Task: estimate the r2SCAN result for Zr2PtNiGe2 in P-4m2 (on the lattice of Ti2PtNiGe2).
Answer: average nearest-neighbor distance 2.471 Å and average nearest-neighbor distance at the 10-coordinate Zr site 2.742 Å

Q: What does r2SCAN+rVV10 give for Ni2GeO6 in C2/m (on the lattice of Pd2GeO6)?
A: The average nearest-neighbor distance is 1.925 Å and the average nearest-neighbor distance at the 6-coordinate Ni site is 1.924 Å.

Task: estimate the HSE06 result for Zn4HgTe5 in I-4m2 (+3.6% shear strain between [100] and [001]).
Answer: average nearest-neighbor distance 2.670 Å, shortest Te–neighbor distance in the first coordination shell 2.646 Å and maximum first-shell bond length around tellurium 2.822 Å

Task: estimate the r2SCAN result for ScYO3 in P2_1/m (on the lattice of LaScO3).
Answer: average nearest-neighbor distance 2.081 Å and average nearest-neighbor distance at the 7-coordinate Y site 2.487 Å

Task: estimate the PBEsol result for YScTi in I4mm (on the lattice of YScZr).
Answer: average nearest-neighbor distance 3.105 Å and average nearest-neighbor distance at the 12-coordinate Ti site 3.182 Å

Task: estimate the r2SCAN result for Hf2CO in P4/nmm (on the lattice of Hf2CN).
Answer: average nearest-neighbor distance 2.239 Å and average nearest-neighbor distance at the 6-coordinate O site 2.309 Å

Q: What does r2SCAN give for Sn6SiO8 in F-43m (+1.12% shear strain between [110] and [001])?
A: The average nearest-neighbor distance is 1.933 Å, the shortest O–neighbor distance in the first coordination shell is 1.633 Å and the maximum first-shell bond length around oxygen is 2.099 Å.

Q: What does HSE06 give for CdGaCsBr6 in P312 (on the lattice of CsScCdBr6)?
A: The average nearest-neighbor distance is 2.722 Å and the average nearest-neighbor distance at the 6-coordinate Ga site is 2.568 Å.

Task: estimate the r2SCAN result for SnAu4Sc in P6/mmm (on the lattice of YAu4Sn).
Answer: average nearest-neighbor distance 2.881 Å and average nearest-neighbor distance at the 14-coordinate Sc site 3.126 Å

Q: What does r2SCAN give for NbNiP2 in P6_3/mmc (on the lattice of NiMoP2)?
A: The average nearest-neighbor distance is 2.318 Å and the average nearest-neighbor distance at the 8-coordinate Nb site is 2.575 Å.

Task: estimate the r2SCAN+D3(BJ) result for Ca2PbBr6 in C2/m (+2.4% biaxial strain in the (001) plane, other dimensions held).
Answer: average nearest-neighbor distance 2.933 Å, shortest Br–neighbor distance in the first coordination shell 2.915 Å and maximum first-shell bond length around bromine 3.056 Å

Task: estimate the r2SCAN result for Zr2CoNi in P21/m (+1% biaxial strain in the (001) plane, other dimensions held).
Answer: average nearest-neighbor distance 2.644 Å, shortest Co–neighbor distance in the first coordination shell 2.634 Å and maximum first-shell bond length around cobalt 2.813 Å

Q: What does r2SCAN give for Co2TaB2 in I4/mmm (-2.25% biaxial strain in the (110) plane, other dimensions held)?
A: The average nearest-neighbor distance is 2.022 Å, the shortest Ta–neighbor distance in the first coordination shell is 2.484 Å and the maximum first-shell bond length around tantalum is 2.643 Å.

Task: estimate the r2SCAN result for CoFe2 in P-3m1 (+3% biaxial strain in the (0001) plane, other dimensions held).
Answer: average nearest-neighbor distance 2.461 Å, shortest Fe–neighbor distance in the first coordination shell 2.461 Å and maximum first-shell bond length around iron 2.524 Å

Q: What does r2SCAN give for Nb3TiRh2 in P4mm (on the lattice of Hf3TiRh2)?
A: The average nearest-neighbor distance is 2.786 Å and the mean distance between the Nb site and its first-shell neighbors is 3.027 Å.

Q: What does r2SCAN give for AlGaP2 in P-4m2 (+6.75% shear strain between [100] and [001])?
A: The average nearest-neighbor distance is 2.334 Å, the shortest Ga–neighbor distance in the first coordination shell is 2.337 Å and the maximum first-shell bond length around gallium is 2.403 Å.